(100) monoclinic ReGe₂ surface in C2/m, 12.0 Å thin film; DFT (LDA) (remark: doubtful: it includes the strain energy of another functional's geometry); surface energy γ: 1.9 J/m²
(100) tetragonal BiMgK surface in P4/nmm, 12.2 Å thin film; PET-OMat-S (machine-learned potential); surface energy γ: 0.4 J/m²
BaPtSb in P-6m2, (11-20) surface, 9.1 Å film; DFT-PBEsol; surface energy γ: 0.8 J/m²
fcc Fe in Fm-3m, (001) surface, 5.2 Å film; DFT-PBE (remark: not the ground state); surface energy γ: 2.1 J/m² [measured: Fe (γ, Fm-3m): mean surface energy 2.15 J/m² (high temperature, printed temperature unit doubtful)]